formula, symmetry, case, functional, remark, result
GaAlSb2, Pmc21, -, HSE06@PBE, -, computed smallest direct gap 0.952 eV
Cs2AgBiCl6 double perovskite, Fm-3m, "Ti substituting for Bi, 1 in 4", DFT (r2SCAN), doubtful: it includes the strain energy of another functional's geometry, substitution energy -2.52 eV